Calculated properties

[ωB97X-D3(BJ)] pre-reactive complex of the abstraction TaF₅ + SiCl₃ → TaF₄ + SiCl₃F in the gas phase, spin multiplicity 2: entropy change from the isolated reactants at 298 K and 1 bar = -150.0 J/(mol K), d(Ta–Cl) of the additional bond between the reactants = 2.74 angstrom, Mayer bond index of the additional Ta–Cl bond joining the two reactants = 0.30, Hirshfeld charge of the first reactant fragment = -0.20 e, net spin population on the first reactant fragment = 0.03
[PBEsol ΔSCF on r²SCAN+rVV10 geometries] dried non-crystalline SiO₂ with strained, surface-exposed Si and free OH at an areal density of 1.4 nm⁻², surface Si atom (bonded to 3 O, and to C of the adsorbate; 1.4 Å below the adsorbate-free surface's top heavy atom) beside reacted AlEt3 (split into C4H10Al (on O) and C2H5 (on Si)), surface coverage 0.69 nm⁻² (remark: its lab check passed, but had no case like this; one small patch, and a learned potential made the glass; the surface is metastable, as it has a lower form; other products may be lower): binding energy Eb of the silicon 2p3/2 level with respect to the vacuum level of the surface without adsorbates (calibrated to one measured line) = 107.99 eV, Si 2p3/2 BE shift from the substrate signal = -0.58 eV
[RPBE ΔSCF on r²SCAN+rVV10 geometries] 1 ML H(fcc)/Ru(0001), C atom (in C11H24HfN3, which has no bond to the surface; bonded to 3 H and N; 3.9 Å above the adsorbate-free surface's top heavy atom) of reacted HfCp(NMe2)3 (turned into C11H24HfN3 (with H from the slab, with no bond to the surface)), surface coverage 0.99 nm⁻² (remark: not checked against measurements; other products may be lower; the hole is probably overscreened in this small cell; a charge-transfer final state, so the main line may lie higher): C 1s core-level shift relative to C bonded to 3 H and N in gas-phase HfCp(NMe2)3, with the work function of the adsorbate-free surface added = 0.55 eV
[LAK ΔSCF on r²SCAN geometries] amorphous indium gallium zinc oxide with an atomic ratio of In:Ga:Zn = 2:3:1, metal with a share of the trapped electrons at an O vacancy holding one H (charge -1; with two electrons trapped on metals) (remark: not checked against measurements; a learned potential made the glass; without the cell's charged background, about 0.2 eV higher per unit of positive charge; most sites may ionize in a larger cell; most sites are probably less stable than at charge +1): Ga 2p core-level shift (CLS) averaged over 5 Ga sites and referenced to the mean Ga binding energy in the defect-free film = -0.83 eV, Ga 2p BE shift vs. the defect-free film's Ga mean (lowest of 5 Ga sites) = -1.01 eV, highest Ga 2p core-level shift among 5 Ga sites, relative to the mean Ga 2p binding energy of the defect-free film = -0.53 eV
[rev-vdW-DF2//r²SCAN+rVV10] otherwise clean Si(001)-2×1 with its in-plane lattice constant strained by −3.0%, reaction SiH2* → SiH* + H* (decomposition of an adsorbed fragment; the group's H moves to a surface Si atom that is bonded to its site) bridging neighbouring atoms of two dimers in one row (Si and Si), surface supercell of 2.22 nm² (remark: r2SCAN+rVV10 missed its lab check on barriers; a spin crossing wasn't calculated; a state with two lone dangling bonds may have a lower, spin-polarized form; its electronic state is in doubt): reverse barrier = 0.64 eV
[r2SCAN] amorphous indium gallium zinc oxide with an atomic ratio of In:Ga:Zn = 4:2:3, In atom (neighbours O at 2.11, 2.14, 2.30, 2.35, 2.39 and 2.56 Å; nearest metal Ga at 3.03 Å; 2.07 Å from the defect) at an O vacancy (charge +1; the missing O was bonded to 2 In and 1 Ga; nearest metals Ga at 1.7 Å, In at 2.0 Å, In at 2.1 Å, In at 3.1 Å and Ga at 3.2 Å) (remark: a learned potential made the glass; this form is never the stable one in HSE06): atomic s spin population ρs in the PAW sphere = 0.034 electrons, l = 1 projected spin population in the atom's PAW augmentation sphere = 0.035 electrons, d-orbital spin population in the atom's PAW sphere = 0.009 electrons
[r²SCAN ΔSCF on r²SCAN+rVV10 geometries] bare RuAl(110), O atom (in C4H10AlO; bonded to C and Al, and to Al of the surface) of reacted AlMe2(OiPr) (split into C4H10AlO (on Al and Ru) and CH3 (on Ru)), coverage 1.00 per nm² (remark: not checked against measurements; other products may be lower): core-level O 1s binding-energy shift (relative to O bonded to C and Al in gaseous AlMe2(OiPr), after adding the adsorbate-free surface's work function) = -0.55 eV, initial-state part of the O 1s shift (relative to O bonded to C and Al in gaseous AlMe2(OiPr), after adding the adsorbate-free surface's work function) = 1.98 eV, final-state (screening) part of the O 1s shift (relative to O bonded to C and Al in gaseous AlMe2(OiPr), after adding the adsorbate-free surface's work function) = -2.53 eV
[scalar-relativistic ωB97M-V] pair of neutral N and Cr atoms in vacuum, lowest state found, impact parameter b = 0, vs. Ecm (remark: not checked against measurements): closest-approach distance at 1000 eV = 0.3501 angstrom, closest-approach distance at 3000 eV = 0.2166 angstrom
[r²SCAN+rVV10//rev-vdW-DF2] AlCl₂* → AlCl* + Cl* on W(110) (remark: this method puts whole depositions too far uphill; a pose with a barely broken bond is lower): reaction energy for separately adsorbed reactants and products = -0.74 eV
[LAK on r²SCAN geometries] amorphous indium gallium zinc oxide with an atomic ratio of In:Ga:Zn = 4:1:1, O atom (bonded to 3 In and 1 Ga at 2.02 to 2.30 Å), sample 4, generated by quenching, no defect introduced (remark: such values missed their lab check; a learned potential made the glass): C_Q(¹⁷O) = -2.04 MHz
[B2GP-PLYP-D3(BJ)//ωB97X-D3(BJ)] gas-phase dissociative electron attachment e⁻ + B(tBu)Cl2 → BCl2 + tBu⁻ (remark: not checked against measurements): Eth (thermochemical, 0 K) = 4.21 eV
[harmonic transition-state theory on r²SCAN+rVV10//rev-vdW-DF2] reaction MoO2Cl2* + SiH3* → MoO2Cl* + SiH3Cl* on Mo/Si-terminated tetragonal MoSi2(110) (remark: the same calculation in rev-vdW-DF2 missed its lab check on barriers): log10 of the forward rate constant in site⁻¹ s⁻¹ at 200 °C and unit coverages = 5.4, log10 of the forward rate constant in site⁻¹ s⁻¹ at 300 °C and unit coverages = 6.9, log10 of the forward rate constant in site⁻¹ s⁻¹ at 400 °C and unit coverages = 7.9, log10 of the backward rate constant in site⁻¹ s⁻¹ at 300 °C and unit coverages = 8.1